Computed values

moissanite-6H (SiC), P63mc starting geometry by LDA -> energy relative to the P3m1 structure -0.28 meV/atom
wurtzite SiGe (P63mc) by GFN1-xTB (tight binding) -> energy relative to the P3m1 structure 11.17 meV/atom
Zn2SSe (R3m) by Stillinger-Weber (force field) -> energy relative to the P3m1 structure 1.10 meV/atom
4H-ZnS by PBE -> energy relative to the P3m1 structure 0.66 meV/atom